First-principles data

1. Mn at the (11-23)[1-100] symmetric tilt grain boundary of hcp Ru, solute on the Ru site 3.1 Å away from the interface plane, boundary area of 0.83 nm² per solute atom: r2SCAN (remark: this method missed its lab check) segregation energy from a substitutional site in bulk Ru (negative if bound) -0.15 eV